First-principles data

At the r2SCAN meta-GGA level, cubic SrTiO₃ (Pm-3m) containing 2.1×10²¹ cm⁻³ substitutional H on O sites (4.17% site fraction) (periodic array of neutral dopants, at the undoped r2SCAN lattice, site symmetry 4/mmm) (remark: not checked against measurements) shows a mean radius R1 of the first coordination shell of H of 2.015 angstrom, a H offset from the regular lattice position of 0.00 angstrom and a mean bond distance between the atom to be replaced and its first neighbours in the perfect host crystal of 1.953 angstrom.